Computed values

ZnInAlSe$_{4}$ (space group R3m, rhombohedral) was studied in HSE06 hybrid DFT, where its calculated E$_{g}$ (direct) equals 0.96 eV.
Within HSE06 hybrid DFT, CaSiP$_{2}$ (space group I$\bar{4}$2d, tetragonal) is found to have a calculated E$_{g}$ (direct) of 2.26 eV.
Within HSE06 hybrid DFT, Li$_{4}$AsCl (space group I4$_{1}$/a, tetragonal) is found to have a calculated E$_{g}$ (direct) of 2.97 eV.
BeSiAsI (space group P-3m1) was studied in HSE06+D3, where its calculated E$_{g}$ (direct) equals 1.75 eV, its ρ$_{calc}$ equals 4.33 g/cm^3 and its energy relative to competing phases equals 330 meV atom⁻¹.